DFT results

Task: estimate the r²SCAN, against HSE06's band edges result for In on Ge's site in GeAs (R-3).
Answer: In acceptor level above the valence band maximum 0.46 eV and depth ΔE of the deepest defect level from the closer of E$_{c}$ and E$_{v}$ 0.46 eV